Simulation summary

With HSE06 (partly with r²SCAN force constants) + T-matrix and Boltzmann transport, we obtain for a Sr(C) center in 3C-SiC (charge +4, defect conc. 1E20 cm-3, w/o free-carrier scattering) (remark: the same calculation in r2SCAN missed its lab check on dopants that give free carriers; the defect's scattering is probably a little low; from a small supercell, whose images affect the defect strongly; rough, as an atom is too loosely held to be harmonic) a thermal conductivity (lattice part, 200 K) of 197 W m-1 K-1, a thermal conductivity (lattice part, 400 K) of 137 W m-1 K-1 and a thermal conductivity (lattice part, 600 K) of 106 W m-1 K-1.

With ωB97M-V//ωB97X-D3(BJ), we obtain for gaseous Co(SiH3)(CO)⁻ (anion of: carbonyl(silyl)cobalt) (remark: spin-contaminated) a ground state multiplicity M of 2.

With HSE06 on r²SCAN geometries, we obtain for an O atom (bonded to 3 In and 1 Zn; 2.55 Å from the defect) at an O vacancy holding two H (charge 0; as two H on metals; the missing O was bonded to 2 In and 2 Ga; nearest metals Ga at 1.7 Å, Ga at 2.2 Å, In at 2.4 Å, In at 2.4 Å and Zn at 3.6 Å) in amorphous InGaZnO_x (In/Ga/Zn molar ratio 4/2/3) (remark: such values missed their lab check; a learned potential made the glass) a ¹⁷O NMR quadrupolar coupling parameter C_Q of 2.66 MHz.

Calculations on the reaction O-H* + MoCl5 → O-MoCl4* + HCl at a full inhibitor layer of ethanol (bound by EtOH + OH* → C2H5O* + H2O; 5.6 per nm²), less one molecule per cell, on Cu2O(100) with 5.6 bridging OH per nm² (a model of copper's native oxide) (1.43 nm² cell) with r²SCAN+rVV10 (remark: an unconfirmed saddle) yield an atoms-in-molecules (AIM) charge of the reacting O atom at the transition state of -1.13 e, an atoms-in-molecules (AIM) charge of the reacting H atom at the transition state of 0.37 e, an atoms-in-molecules (AIM) charge of the reacting Mo atom at the transition state of 1.96 e and an atoms-in-molecules (AIM) charge of the reacting Cl atom at the transition state of -0.35 e.

With PBE0-D3(BJ)//ωB97X-D3(BJ), we obtain for gaseous WCp(CO)⁺ (triplet, cation of: carbonyl(cyclopentadienyl)tungsten) (remark: the singlet is spin-contaminated, so the true gap is probably about twice this) a singlet–triplet splitting ΔEST (singlet minus triplet, no ZPE) of 0.34 eV.

With RPBE on rescaled rev-vdW-DF2 geometries, we obtain for substitutional Sb at a lattice site 3.9 Å below the stepped Ru(10-15) surface (remark: the same calculation in rev-vdW-DF2 missed its lab check on pure metals) a formation energy of substitutional Sb at the Ru site relative to SbH3(g) − 3/2 H2(g) and Ru(s) of -0.16 eV.

With HISS, we obtain for N_O in amorphous Ga-Zn oxide (Ga:Zn = 2:1) (site: O, original bonds: O–Ga 1.84 Å, O–Ga 1.86 Å, O–Ga 1.87 Å) (remark: a learned potential made the glass; not checked against measurements, and a related check on crystals missed; one site in one model) an E_CBM - E(1+/1-) of 2.08 eV and an E(1+/1-) - E_VBM of 2.19 eV.

With r²SCAN (VASP), we obtain for substitutional Si on the As site at the (111) intrinsic stacking fault in InAs in F-43m (-1 charge state, referenced to the corresponding bulk site on the energetically favored side of the polar fault) (remark: not checked against measurements; uncertain by about 0.005 eV from the potential step across the fault) a segregation energy E_seg (negative if favourable) in locally hexagonal stacking, 0.4 Å from the fault centre on the anion-face side of 0.031 eV, an E_site at d = 3.1 Å from the fault center (cation-face side, hexagonal layer) of 0.037 eV, a site energy at 4.0 Å from the fault center toward the anion face (cubic stacking) of 0.008 eV and a site energy at 11.1 Å from the fault center toward the anion face (cubic stacking) of 0.000 eV.